Formula; Case; Theory; Remark; Segregation energy to the free surface, referenced to a substitutional solute in bulk Mo, most favourable site on either fracture surface (negative favours segregation) [eV]
Au at the Σ3 (110) twist grain boundary in bcc Mo; one solute atom per 0.84 nm²; r2SCAN; not checked against measurements; -1.74